Computed values

Within r2SCAN+rVV10, an O atom (bonded to C and Ti, and to Rh of the surface; one of 3 alike) of intact adsorbed Ti(OMe)4 on bare Rh(111) (coverage 1.01 per nm²) is found to have an interatomic distance between bonded O and C atoms of 1.41 angstrom, an interatomic distance between bonded O and Ti atoms of 2.01 angstrom, an oxygen–rhodium bond distance to the surface of 2.08 angstrom and a height relative to the topmost heavy atom of the surface before adsorption of 2.1 angstrom.